Simulation summary

We ran DD-PBE0 on HSE06 geometries on As on N's site in wurtzite GaN in P63mc (charge +1, spin 1/2, about C1 symmetry, nucleus: Ga with 3 N at 1.92 to 1.93 Å and 1 As at 2.29 Å, 2.29 Å from the atom with the most spin) and found that its ⁶⁹Ga quadrupole coupling constant is 17.9 MHz and its local spin population from Voronoi analysis is -0.001 electrons.